DFT results

crystal, case, method, remark, E_seg relative to an interstitial site in bulk W (negative if bound) [eV]
N at the Σ3 (111)[1-10] symmetric tilt grain boundary of bcc W, "substituting on the most compressed W site, one solute atom per 0.70 nm²", r2SCAN, this method missed its lab check; the solute relaxes over 1 Å off that site, -1.39